compound	space group	functional	calculated difference between the direct and fundamental G0W0 band gaps without excitonic effects [eV]
K2Mo3O10	C2/c	G0W0@r2SCAN	0.00
AlBO3	P21/c	G0W0@r2SCAN	0.00
ordered Cs0.5Rb0.5Br	R-3m	G0W0@r2SCAN	0.00
BaS4O13	C2/c	G0W0@r2SCAN	0.00
cubic SnCsCl3	Pm-3m	G0W0@r2SCAN	0.00
Ca2AsO4Cl	Pbcm	G0W0@r2SCAN	0.02
CsHBr2	I4/mcm	G0W0@r2SCAN	0.00
baryte (BaSO4)	-	G0W0@r2SCAN	0.03
BaB2S2O10	P3221	G0W0@r2SCAN	0.00
K4Se3	R-3m	G0W0@r2SCAN	0.00
CaSrSiO4	P21/c	G0W0@r2SCAN	0.00
AlSeCl	Pnma	G0W0@r2SCAN	0.12